According to DFT (r2SCAN), CaYPdAg in F-43m has a formation energy from the elements of -0.5 eV/atom.
At the DFT (r2SCAN) level, Y2Rh3In in P-3m1 shows a formation energy from the elements of -0.8 eV/atom.